Computed values

Within r²SCAN, SrCd2As2 [P-3m1] is found to have a cell volume per atom of 25.9 Å³ per atom.
Within SCAN+rVV10, a bismuth-for-vanadium substitution in zircon-type GdVO4 (1 in 6) is found to have a M_tot per cell of 42 μ_B and a largest atomic spin magnetic moment of 6.828 μ_B.